First-principles data

Ca3SbAs in Pmmn, holes
functional: HSE06+SOC
absolute Seebeck coefficient S(T = 300 K) at doping level N = 1e+21 cm⁻³: 17 uV/K

Pb4AuK3 in Pmmn, Au-197 Mossbauer data
functional: r2SCAN meta-GGA
electric quadrupole splitting at the gold nucleus: -4.07 mm/s
principal component of the electric field gradient at the gold site: -38.2 ×10²¹ V/m²
Au quadrupolar asymmetry parameter ηQ: 0.16

InCdAsS in R3m
functional: r2SCAN+rVV10
rms thermal displacement of S atoms parallel to c at 298 K: 0.115 Å
S RMS displacement ⊥ c at 298 K: 0.117 Å

Ir2NbTaCa in I-4m2, Ir-193 Mossbauer data
functional: r2SCAN meta-GGA
electric quadrupole splitting at the iridium nucleus: -4.15 mm/s
principal component of the electric field gradient at the iridium site: -26.9 ×10²¹ V/m²
Ir quadrupolar asymmetry parameter ηQ: 0.07

TlAgTcBr6 in P312
functional: r2SCAN+SOC
anisotropy constant K: 0.065 MJ/m³

WSb2O6 in P-1, Sn_Sb defect, Wyckoff 2i, x = 0.38, y = 0.92, z = 0.33, growth conditions giving the defect its lowest formation energy
functional: r2SCAN with HSE06 band edges
formation energy (charge +1, Fermi level at VBM): 0.38 eV

Li2B3O4F3 in P212121, at a temperature of 300 K
functional: r2SCAN meta-GGA
lattice thermal conductivity: 1.5 W m-1 K-1
lattice thermal conductivity κl in the absence of isotopic disorder: 1.5 W m-1 K-1
lattice component of thermal diffusivity: 0.66 mm²/s
heat-capacity-weighted anharmonic phonon linewidth as a percentage of frequency: 3.6

Al2SrGeO6 in C2/c, Ge_Al defect, in the growth environment that most promotes this defect
functional: r2SCAN with HSE06 band edges
remark: further charges may be stable
formation energy (charge +1, Fermi level at VBM): -3.14 eV

NiIrPt6 in I4/mmm
functional: r2SCAN meta-GGA
principal component of the electric field gradient at the iridium site: -5.41 ×10²¹ V/m²
Ir quadrupolar asymmetry parameter ηQ: 0.00

BiTi2Hf in P4/mmm
functional: r2SCAN+SOC
orbital contribution to the Ti magnetic moment with spins oriented along the c axis: -0.027 μ_B
local orbital moment on Ti for spin quantisation along the a axis: -0.039 μ_B

ScSb3S6 in P21/m
functional: HSE06+SOC
σ/τ (undoped, 600 K): 1e-05 ×10¹⁸ per Ω m s

HgCaSi in Cmcm
functional: r2SCAN meta-GGA
Hg quadrupolar coupling constant CQ (absolute value): 111 MHz
highest Hg NQR frequency: 61.0 MHz

CsAuNH3 in C2/c
functional: HSE06+SOC
intrinsic Seebeck coefficient at 600 K: -19 uV/K
intrinsic Seebeck coefficient at 900 K: -26 uV/K

MgCo4Zn8 in I4/mmm
functional: r2SCAN+SOC
anisotropy constant K: -0.11 MJ/m³
magnetic anisotropy ΔE: -0.031 meV per magnetic atom

Mg2Cu3SbO6 in R-3c, Va_Sb^0 defect, Sb-rich growth conditions
functional: r2SCAN meta-GGA
unrelaxed E_form: 11.03 eV

Ga2FeTa6 in P-62m
functional: r2SCAN meta-GGA
average spin moment ms per Fe site including the moments it induces: 0.36 μ_B